DFT results

| formula | space group | case | method | calculated bandgap energy [eV] |
|---|---|---|---|---|
| HfZrTi2O8 | I-4 | (001) in-plane biaxial strain of +1.2% | LDA | 2.95 |
| CdTeMoO6 | - | sheet, +1.5% biaxial strain in its plane | HSE06@PBE | 4.70 |
| Al5PAs3Sb | Imm2 | +1.2% biaxial strain in the (001) plane | PBEsol | 1.07 |
| ScSb3SeTe5 | Pm | - | HSE06 | 0.72 |